Computed values

Q: What does r²SCAN+rVV10 give for monoclinic Cl5Cs6 [C2/m]?
A: The formation energy is -2.08 eV atom⁻¹.

Q: What does r²SCAN+rVV10 give for triclinic ClGaHg [P-1]?
A: The formation energy is -0.51 eV atom⁻¹.